Q: What does r²SCAN+rVV10 give for a zero-bias junction of w-Zn0.67Mg0.33O(0001) with Ir-terminated IrAl(001) on both sides (8 cation planes thick, ordered alloy with zigzag chains of the rarer cation, CsCl-type IrAl strained to fit the film, abrupt single-domain model, at the interface that the polarization points away from) (remark: not checked against measurements; the electrode is strained by up to 6.2%)?
A: The surface density of contacts between the film's Mg and the electrode's Ir is 7.3 per nm², the length of the shortest contact between magnesium in the film and iridium in the electrode is 2.92 angstrom and the average Mg–Ir contact length (Mg in the film, Ir in the electrode) is 3.09 angstrom.